Compound & System & Functional & Remark & Shortest H-bond distance r(H···O), surface-donated [Å] & Maximum change in Si–O bond length upon adsorption [Å] & Maximum change in C–O bond length upon adsorption [Å] \\
\hline
SiMe3(OEt) adsorbed on α-cristobalite SiO2(101) with 2.4 OSiMe3 and 2.4 OH per nm² & coverage 0.61 per nm², intact & r2SCAN+rVV10 & distant slab atoms move, so it may depend on the cell's size; one of several forms of this termination & 1.93 & 0.021 & 0.010 \\